Simulation summary

Q: What does r²SCAN give for Cu2GeS3 [Cmc21]?
A: The formation energy from the elements is -0.40 eV atom⁻¹.
In experiments on Cu2GeS3 (Cc), the formation enthalpy is -226 kJ/mol (298 K, EMF).

Q: What does r2SCAN+rVV10 give for Pb2CrS2Br2 [I4/mmm]?
A: The mh* along the heaviest direction is 6.01 m_e, the splitting between the top two valence bands at the VBM is 0.82 eV, the smallest splitting between the lowest and next conduction bands near the conduction band minimum is 0.36 eV and the minimum VB1–VB2 splitting over states near the VBM is 0.73 eV.

Q: What does DD-r2SCANH with spin-orbit coupling give for sodium iridium lead hydride (NaIrPbH6) [P4/nmm]?
A: The DD-r2SCANH minimum direct gap minus fundamental gap is 0.40 eV.

Q: What does optB86b-vdW give for LuScO2I2 [Pma2]?
A: The formation energy from the elements is -2.70 eV atom⁻¹.

Q: What does r²SCAN give for MgPt5Si [P4/mmm]?
A: The electrical resistivity due to phonon scattering at 300 K in the direction of highest conductivity, calculated with r²SCAN is 13.13 uOhm cm.

Task: estimate the r²SCAN result for L12 TiPd3.
Answer: crystal density 10.33 g cm⁻³, decomposition energy (negative if stable) 9 meV atom⁻¹, atomization energy per atom 4.90 eV atom⁻¹ and DOS at the Fermi level 0.30 per eV per atom

Task: estimate the r²SCAN result for niobium boride (Nb3B4) [Immm].
Answer: crystal density 7.30 g cm⁻³, decomposition energy (negative if stable) -6 meV atom⁻¹, atomization energy per atom 7.13 eV atom⁻¹ and DOS at the Fermi level 0.28 per eV per atom
Experiment gives it a density of 7.28 g/cm³ (orthorhombic, theoretical density from lattice).

Task: estimate the r2SCAN+rVV10 result for intermetallic LuZrReZn [P4mm].
Answer: volume per atom 18.9 Å³/atom

Q: What does r2SCAN+rVV10 give for Rb2ZrOCl4 [P4/mmm]?
A: The calculated Eg is 3.79 eV.

Q: What does GGA-PBEsol give for intermetallic LiZnGa [P-6m2]?
A: The total magnetic moment per atom is 0.00 Bohr magnetons per atom.

Task: estimate the r²SCAN result for lithium scandium silicide (LiScSi) [P4/nmm].
Answer: total magnetic moment per atom 0.00 Bohr magnetons per atom

Q: What does r²SCAN give for NaBeSb [P63/mmc]?
A: The total magnetic moment per atom is 0.00 Bohr magnetons per atom.

Task: estimate the r²SCAN result for beryllium thallium arsenide (Be4TlAs3) [P4/mmm].
Answer: total magnetic moment per atom 0.00 Bohr magnetons per atom

Task: estimate the r2SCAN+rVV10 result for cesium niobium sulfide (CsNbS2) [P6_3/mmc].
Answer: volume per atom 22.2 Å³/atom

Q: What does r2SCANh give for AgCrGeS4 [Pm]?
A: The band gap calculated with the r2SCANh hybrid functional is 1.00 eV and the difference between the direct and fundamental band gaps (r2SCANh) is 0.61 eV.

Q: What does Boltzmann equation in PET-MAD (on a structure that the potential relaxed and DFT didn't) give for SrZnF4 [I41/a] (temperature: 300)?
A: The Λ50 at 300 K (phonon BTE, MLIP) is 3.2 nm.